Simulation summary

HISS gives tetragonal ScPdCuGe2 in I-4m2 a lowest optical phonon at the zone centre (negative if imaginary) of 99.52 cm⁻¹.
DFT-PBEsol predicts that rhombohedral ZrGe3Si2N8 in R-3m has a bulk modulus of 233 GPa.
PBEsol+DMFT predicts that triclinic Ti2NiAl9 in P-1 has a largest lasting moment of a d shell in the paramagnet of 0.171 μB, a largest instantaneous moment of a d shell of 1.686 μB and a mass enhancement of the quasiparticles of 1.122.
r2SCAN+D3(BJ)-ATM predicts that SrLu2S2H4 in I4/mmm has a volume of 14.4 Å³/atom.